Computed values

When the (130) surface of Pd4Au2Hg2Sb [Cmmm] is calculated with r²SCAN, the E_vac − EF is 4.54 eV.
When YAsO [P4/nmm] is calculated with r²SCAN, the E_form is -2.50 eV atom⁻¹.